Computed values

Q: What does r²SCAN give for La5Ir2Au (I4/mcm)?
A: The Ir-site V_zz is -10.8 ×10²¹ V/m², the asymmetry parameter η of the Ir EFG tensor is 0.75, the unsigned quadrupole coupling constant (QCC) of Ir is 213 MHz, the Ir NQR frequency ν_NQR (highest line) is 116 MHz, the Au-site V_zz is -10.3 ×10²¹ V/m² and the asymmetry parameter η of the Au EFG tensor is 0.00.

Q: What does r2SCAN0 give for TiB (Pnma)?
A: The heat of formation is -0.9 eV atom⁻¹.
When it is measured, the formation enthalpy is -160.25 kJ/mol (298 K).

Q: What does r2SCAN + SOC give for NbFeN (P4/nmm)?
A: The orbital moment per Fe atom (M ∥ c) is 0.047 Bohr magnetons and the orbital moment per Fe atom (M ∥ a) is 0.049 Bohr magnetons.

Task: estimate the r2SCAN + SOC result for ZnRhNi₆ (P4/mmm).
Answer: MAE density -0.016 MJ/m³ and E_MAE -0.0013 meV per magnetic atom

Q: What does r2SCAN+rVV10 give for a film of TiAl(101) on orthorhombic perovskite-type YAlO₃(010) (remark: this method failed a lab check: a work of adhesion's change between two substrates)?
A: The work of interfacial separation per unit area is 1.20 J/m2, the work of adhesion W_ad (at most 2γ_metal) is 1.20 J/m2 and the Young's contact angle is 115 degrees.

Q: What does r²SCAN give for non-crystalline Co₀.₈₂B₀.₁₈ (remark: a learned potential made the glass)?
A: The elastic modulus (E) is 151.137 GPa.

Q: What does r²SCAN give for NiNb₂Ge (P2₁/m)?
A: The elastic stiffness C15 is -1.2 GPa and the elastic stiffness C25 is 2.1 GPa.

Task: estimate the HSE06 + SOC result for CB electrons in PdNb₂S₆ (C2/m).
Answer: Seebeck coefficient at 900 K and a carrier concentration of 1e+19 cm⁻³ -4 μV K⁻¹

Task: estimate the r2SCAN shifted to the HSE06 gap result for CuSrSbOSe₂ (P2₁/m).
Answer: α_direct at λ = 589 nm 6.0 per μm

Task: estimate the r2SCAN with HSE06 band edges result for Nb on Hf's site in Hf7ZrO16 (P-1) (site 2i at 0.33 0.09 0.97).
Answer: classical nonradiative hole-trapping barrier (defect charge 0 before capture) 2.81 eV

Q: What does r2SCAN with HSE06 band edges give for the point defect Pb_Bi in ScBi₃O₆ (R3̄) (at the defect's most favorable μ limit)?
A: The charge-state +1 formation energy (E_F at the VB maximum) is -0.35 eV.

Q: What does r²SCAN give for Ni3VTe2S2 (Cmm2)?
A: The T_CW is 113 K.

Q: What does r²SCAN give for Ca5Al2N4 (Cmce)?
A: The Al 3p PDOS per atom integrated over occupied states is 1.6, the centre of gravity of the occupied Al 3p states with respect to the Fermi energy is -2.84 eV, the N 2p PDOS per atom integrated over occupied states is 4.7 and the centre of gravity of the occupied N 2p states with respect to the Fermi energy is -2.61 eV.

Q: What does r2SCAN + SOC give for TaIrO₄ (I4₁md) (remark: The undoped crystal's own electrons and holes change the coefficient by 10 μV/K or more up to 10¹⁸ per cm³ at 900 K, and the second set's often at heavier doping and lower temperature too. Those values hang on the gap, and on giving electrons and holes the same relaxation time. r2SCAN usually makes a gap too narrow. HSE06 gives these bands a gap of 2.34 eV)?
A: The intrinsic thermopower at 600 K is -49 μV K⁻¹.

Q: What does r2SCAN + SOC give for RhPt3 (I4/mmm)?
A: The orbital moment per Rh atom (M ∥ c) is 0.023 Bohr magnetons and the orbital moment per Rh atom (M ∥ a) is 0.038 Bohr magnetons.

Task: estimate the r2SCAN+rVV10 result for cubic ThP(100) on top of hexagonal MoN(101̄0) (remark: the work of separation and contact potential missed their lab checks).
Answer: contact potential difference Φ(ThP) − Φ(MoN) -1.96 eV

Q: What does r2SCAN+rVV10 give for InHg₂TlBr₄ (P1)?
A: The asymmetry parameter η of the Tl EFG tensor is 0.24.

Q: What does r²SCAN give for Ni2P (P-62m)?
A: The real part of the dielectric function at 633 nm is 0.34.

Q: What does r²SCAN give for the 197Au Mössbauer parameters of AuHf₂P (R3̄m)?
A: The electric quadrupole splitting at the gold nucleus is -3.83 mm/s, the Au-site V_zz is -36.1 ×10²¹ V/m² and the asymmetry parameter η of the Au EFG tensor is 0.00.

Task: estimate the r2SCAN+rVV10 result for I-42d MgSiAs2(001) on P-4m2 AlInAs2(001) [zincblende (100)], fit 2 (remark: not checked against measurements).
Answer: valence band step from AlInAs₂ to MgSiAs₂ -0.17 eV and conduction band step from AlInAs₂ to MgSiAs₂ 0.14 eV

Task: estimate the r2SCAN + SOC result for Ru₂Ba₅O₁₀ (P6₃/mmc).
Answer: E_MAE -0.20 meV per magnetic atom

Task: estimate the r2SCAN+U result for MgV5O12 (P1).
Answer: RMS atomic displacement (O, a axis, 298 K) 0.111 Å, √⟨u_b²⟩ of O at 298 K 0.118 Å and root mean square atomic displacement (O, ∥ c, 298 K) 0.117 Å

Task: estimate the r²SCAN result for Sr2(CN2)Cl2 (C2/m) (at 600 K).
Answer: κ_L along a 2.7 W/m-K and κ_L along c 1.9 W/m-K

Task: estimate the r2SCAN + SOC result for GaInIr₂Fe₂Ti₂ (P4̄m2).
Answer: orbital moment per Fe atom (M ∥ c) 0.063 Bohr magnetons, orbital moment per Ir atom (M ∥ c) 0.025 Bohr magnetons, orbital moment per Fe atom (M ∥ a) 0.073 Bohr magnetons and orbital moment per Ir atom (M ∥ a) 0.009 Bohr magnetons